DFT results

According to TASK, O vacancy in the vicinity of the a-InGaZn4O7/a-Al2O3 interface (interface 2, depth 0.4 Å into a-Al2O3, CN(Al) = 2, CN(In) = 1) (remark: one site in one model; a metastable level in HSE06; the same calculation in HSE06 missed its lab check) has a transition level above valence band of amorphous InGaZn4O7 (+1/0) of 1.38 eV. According to TASK, a Zn vacancy with added 2 H near the interface of amorphous HfO2 on amorphous InGaZn4O7 (2.2 Å into the amorphous InGaZn4O7 from interface 1) (remark: one site in one model; the glass itself may hold the carrier; the passivant doesn't stay bonded at the defect; the defect moves or rebonds away from this site; includes a wider rearrangement of the stack; the same calculation in HSE06 missed its lab check) has a transition level above valence band of amorphous InGaZn4O7 (+3/0) of 0.38 eV.